compound & system & theory & remark & C_Q (e²qQ/h) of ¹⁷O [MHz] & asymmetry η_Q of the quadrupole coupling tensor \\
\hline
amorphous InGaZnO4 of low density (5.53 g/cm³) & O atom (bonded to 1 In and 2 Ga; 3.44 Å from the defect) at an O vacancy (charge 0; the missing O was bonded to 2 In, 1 Ga and 1 Zn; nearest metals Zn at 1.5 Å, Ga at 1.6 Å, In at 2.3 Å, In at 2.6 Å and Zn at 3.8 Å) & DFT (r2SCAN) & such values missed their lab check; a learned potential made the glass & 4.24 & 0.45 \\